- amorphous Si3N4 with surface densities of 4.3 NH2 and 4.3 NH per nm², reaction APTES → C9H22NO3Si* + H* (by N-H scission, opening one of the surface's Si-N bonds; APTES = (3-aminopropyl)triethoxysilane), 1.16 nm² cell: optB88-vdW//r2SCAN+rVV10 (remark: r2SCAN+rVV10 missed its lab check on barriers; crowded by its periodic images; its edge-sharing tetrahedra may be unusually reactive; one patch of a glass that a learned potential made; the slab has a lower form) reaction barrier from the adsorbed state 1.36 eV, ETS − E(separated reactants) -0.20 eV
- 2×1-reconstructed Si(100) with each dimer atom terminated by one H, reaction Si-H* + AlEt3 → Si-AlEt2* + C2H6 (ligand exchange on a hydrogen-ended surface), 1.18 nm² cell: RPBE//r2SCAN+rVV10 (remark: not checked against measurements) energy barrier measured from the adsorbed state 0.92 eV, saddle-point energy relative to the separated reactants 1.37 eV, energy barrier of the reverse surface reaction, from adsorbed products 1.42 eV, overall energy barrier including desorption (largest rise from any state to a later one) 1.37 eV
- H-terminated Si(001)-(2×1) except at the reaction site, reaction GeCl4(g) → GeCl3* + Cl* (dissociative adsorption) at neighbouring atoms of two dimers in one row (bare Ge and bare Ge), 2.36 nm² cell: HSE06-D3(BJ)//r2SCAN+rVV10 (remark: r2SCAN+rVV10 missed its lab check on barriers; a lower path may exist) energy barrier measured from the adsorbed state 0.23 eV, saddle-point energy relative to the separated reactants -0.29 eV, reverse barrier 2.66 eV, Ea,overall (largest energy increase from any state to a later one) 0.23 eV
- α-cristobalite SiO2(101), θ(F) = 4.9 nm⁻², etch step (*O)2SiF2 + HF(g) + H2O(g) → (*O)SiF3 + *OH + H2O(g) (HF breaking the Si-O back bond, with H2O as the proton's relay; once the site has reacted with 1 HF), 1.63 nm² cell: ωB97M-V//r2SCAN+rVV10 with a CCSD(T) cluster correction (remark: r2SCAN+rVV10 missed its lab check on barriers) energy barrier from the adsorbed state 0.85 eV, transition-state energy vs. reactants at infinite separation 0.07 eV, transition-state energy relative to the adsorbed products 0.72 eV
- hydroxylated beta-Ga2O3 (010) surface with 5.8 terminal and 5.8 bridging OH groups per square nanometre, reaction O-H* + InMe2(dmp) → O-InMe(dmp)* + CH4 (first ligand exchange; dmp = 3-dimethylaminopropyl), 1.37 nm² cell: r2SCAN+rVV10 (remark: this method missed its lab check on barriers; a higher saddle may lie on the way; a lower path may exist) energy barrier measured from the adsorbed state 0.71 eV, saddle-point energy relative to the separated reactants -0.24 eV, overall energy barrier including desorption (largest rise from any state to a later one) 0.71 eV
- amorphous Al2O3 with 7.2 OH/nm², reaction OctPO3H2 → C8H18O3P* + H* (by O-H scission; OctPO3H2 = octylphosphonic acid), 2.22 nm² cell: optB88-vdW//r2SCAN+rVV10 (remark: r2SCAN+rVV10 missed its lab check on barriers; includes a surface proton's move; one patch of a glass that a learned potential made; other bonds change too; the slab has a lower form) reaction barrier from the adsorbed state 0.70 eV
- otherwise clean germanium (001)-(2×1) surface, reaction BH* → B* + H* (decomposition of an adsorbed fragment; the group's H moves to a surface Ge atom that is two bonds from its site) bridging the two atoms of one dimer (Ge and Ge), 2.56 nm² cell: HSE06-D3(BJ)//r2SCAN+rVV10 (remark: r2SCAN+rVV10 missed its lab check on barriers) forward reaction barrier, Ea,fwd 1.92 eV, reverse barrier 1.61 eV
- amorphous HfO2 with 6.7 OH/nm², reaction Ta(NMe2)5 → Ta(NMe2)4* + NMe2* (with one of the surface's OH pulled off it and onto the Ta, so that the unit has no bond to the surface; Ta(NMe2)5 = pentakis(dimethylamido)tantalum), 1.19 nm² cell: ωB97M-V//r2SCAN+rVV10 (remark: r2SCAN+rVV10 missed its lab check on barriers; a lower, reacted state exists; one patch of a glass that a learned potential made) reaction barrier from the adsorbed state 0.93 eV
- Al(111) with a terrace I density of 0.9 per nm², etch step *AlI + *I → AlI2(g) (the Al is an adatom, and takes I from the terrace), 1.10 nm² cell: RPBE//r2SCAN+rVV10 (remark: not checked against measurements; the saddle may be that of another motion) ΔE‡ 0.02 eV, transition-state energy relative to the adsorbed products 0.25 eV
- clean Cu(111) surface, reaction BuCHCH2 → C6H11* + H* (by C-H scission; BuCHCH2 = 1-hexene), 0.88 nm² cell: RPBE//r2SCAN+rVV10 (remark: r2SCAN+rVV10 missed its lab check on barriers) reaction barrier from the adsorbed state 1.15 eV, ETS − E(separated reactants) 1.80 eV
- pristine TiN(100), reaction Ru(dmbd)(CO)3 → Ru(dmbd)(CO)2* + CO* (Ru(dmbd)(CO)3 = tricarbonyl(2,3-dimethylbutadiene)ruthenium) at a full inhibitor layer of 3-hexyne (bound by hexyne → C6H9* + ½ H2; 2.8 per nm²), 1.78 nm² cell: optB88-vdW//r2SCAN+rVV10 (remark: not checked against measurements; an unconfirmed saddle; its electronic state is in doubt) reaction barrier from the adsorbed state 2.24 eV
- amorphous Ta2O5 with 4.7 OH/nm², reaction O-H* + Ru(EtCp)(dmpd) → O-Ru(dmpd)* + EtCpH (Ru(EtCp)(dmpd) = (2,4-dimethylpentadienyl)(ethylcyclopentadienyl)ruthenium), 1.27 nm² cell: r2SCAN+rVV10 (remark: this method missed its lab check on barriers; one patch of a glass that a learned potential made; the saddle may be that of another motion; the slab has a lower form) reaction barrier from the adsorbed state 1.45 eV, ETS − E(separated reactants) -0.02 eV
- clean W(110) surface, reaction [C7H18NSi]* + Hf(NMe2)4 → NMe2* + [C7H18NSi]Hf(NMe2)3* (Hf(NMe2)4 = tetrakis(dimethylamido)hafnium) at a full inhibitor layer of (diethylamino)trimethylsilane (bound by SiMe3(NEt2) → SiC7H18N* + ½ H2; 2.0 per nm²), 1.48 nm² cell: optB88-vdW//r2SCAN+rVV10 (remark: not checked against measurements; an unconfirmed saddle; its electronic state is in doubt) reaction barrier from the adsorbed state 2.40 eV
- model native oxide of Mo: a-MoO3, 4.1 OH nm⁻², reaction O-H* + MoO2Cl2 → O-MoO2Cl* + HCl, 1.46 nm² cell: rev-vdW-DF2//r2SCAN+rVV10 (remark: r2SCAN+rVV10 missed its lab check on barriers; from a constrained structure, not a true saddle; one patch of a glass that a learned potential made) reaction barrier from the adsorbed state 0.92 eV, ETS − E(separated reactants) 0.16 eV
- clean Ru(0001) surface, reaction PhPO3H2 → C6H6O3P* + H* (by C-H scission; PhPO3H2 = phenylphosphonic acid), 1.01 nm² cell: rev-vdW-DF2//r2SCAN+rVV10 (remark: r2SCAN+rVV10 missed its lab check on barriers) reaction barrier from the adsorbed state 0.80 eV, ETS − E(separated reactants) -2.50 eV
- clean Mo(110) surface, reaction C6H6N* + H2 → aniline + H* at a full inhibitor layer of aniline (bound by aniline → C6H6N* + ½ H2; 2.6 per nm²), 1.54 nm² cell: optB88-vdW//r2SCAN+rVV10 (remark: r2SCAN+rVV10 missed its lab check on layers' densities and losses; a higher saddle may lie on the way) reaction barrier from the adsorbed state 1.31 eV, ETS − E(separated reactants) 1.23 eV